Simulation summary

At the r²SCAN+rVV10 level, the reaction O-AlCl2* + H2O + H2O → O-AlCl(OH)* + HCl + H2O (co-reactant's ligand exchange; following O-H* + AlCl3 → O-AlCl2* + HCl; the grafted Al is bonded to one O and one OH of the surface) on α-cristobalite SiO2(101) with 4.9 single silanols per nm² (1.63 nm² cell) (remark: the saddle covers only part of the step) shows a R(H-O) in the transition-state geometry, new bond of 1.14 Å, a R(H-Cl) in the transition-state geometry, new bond of 1.81 Å, a R(Al-O) in the transition-state geometry, new bond of 1.76 Å, a R(O-H) in the transition-state geometry, shorter of the two bonds broken of 1.05 Å, a R(O-H) in the transition-state geometry, longer of the two bonds broken of 1.28 Å and a transition-state interatomic distance of the Al–Cl bond broken in the reaction of 3.51 Å.